First-principles data

1. orthorhombic ZrSe₂O₈ (Pnma): r2SCAN shifted to the HSE06 gap lowest photon energy with direct absorption coefficient α_dir ≥ 1 μm⁻¹ 5.62 eV, computed absorption threshold measured from the band-gap energy 0.74 eV, lowest photon energy with direct absorption coefficient α_dir ≥ 10 μm⁻¹ 6.13 eV, direct absorption coefficient at 589 nm 0.00 per μm, ideal solar cell efficiency for a 0.5 μm thick absorber with direct absorption only 0.0 %